crystal	system	method	remark	¹⁷O NMR quadrupolar coupling parameter C_Q [MHz]
amorphous InGaZnO4	O atom (bonded to 2 Ga and 2 Zn; to 2 Ga and 1 Zn without the defect; 3.65 Å from the defect) at interstitial H (charge -1; as a hydroxyl; nearest metals Zn at 2.4 Å, Zn at 2.4 Å, Zn at 2.5 Å, In at 2.7 Å and Ga at 2.8 Å)	HSE06 on r2SCAN geometries	such values missed their lab check; a learned potential made the glass; metals trap two of the electrons, and in HSE06 such forms are almost never as stable as charge +1; includes a lasting rearrangement of the glass	-2.85